{"formula": "intermetallic Pt5Cu2In", "sg": "Pbam, No. 55", "xc": "DFT-r2SCAN", "width of hyperbolic range [eV]": 0.00, "mean interband ε2 from 800 to 2500 nm": 63}
{"formula": "francium rubidium hydride (Fr3Rb5H8)", "sg": "R-3m, No. 166", "xc": "r2SCAN+rVV10", "mean electron mass [electron masses]": 0.50}